DFT results

According to GFN1-xTB (tight binding), ordered AlP0.5As0.5 (R3m) (biaxial ε∥ = +1%, (0001) plane) has a V/N of 22 Å3/atom.